DFT results

Crystal  Functional  Remark  0 K thermochemical threshold energy [eV]
dissociative electron ionisation of an isolated RuI(CO)2 molecule giving neutral Ru(CO)2, I⁺ and 2 outgoing electrons  PBE0-D3(BJ)//ωB97X-D3(BJ)  not checked against measurements; includes a large, rough spin-orbit shift  13.29